DFT results

r2SCAN+rVV10 predicts that O2 Pb4 Se1 Te1 in Amm2, no. 38 has a median energy of optical excitations of 3.013 eV.